Formula	Symmetry	System	Functional	Remark	Work function Φ [eV]
NbWMo3(100) slab	I4mm	6.3 Å film	HSE06	-	3.90
Ta2W3S8Se2	Cm	free-standing 2D crystal, 2 layers	r²SCAN	doubtful	5.58